orthorhombic Nb6Si5(010) surface in Ibam, #72; DFT-r2SCAN; work function: 4.39 eV
rhombohedral V3Ti2CsO12 in R-3c, #167; r2SCAN+U; computed E_g: 2.70 eV
LiSc2F7 in I-4m2; DFT-r2SCAN; high-frequency dielectric constant ε_∞ (r2SCAN): 2.13
Zr7TaN8 in P63/mmc; DFT-r2SCAN; enthalpy of formation: -1.84 eV per atom